Formula	Symmetry	Case	Functional	Result
V2IrNi2Si4	P3m1	+2% uniaxial strain along [0001]	PBEsol+DMFT	largest local d moment surviving at long times in the paramagnet 0.811 Bohr magnetons; largest instantaneous d-electron local moment 2.105 Bohr magnetons; quasiparticle mass enhancement 1.551
CaH2F4	Fddd	-	DD-RSH-CAM	calculated lowest direct bandgap 14.41 eV
LiAg2TaSe4	I-4	-	PET-OMat-S+D3(BJ) (machine-learned potential)	V/N 25.2 Å³ per atom
OCl2	I41/amd	at 1 GPa	vdW-DF2	V/N 21.0 Å³ per atom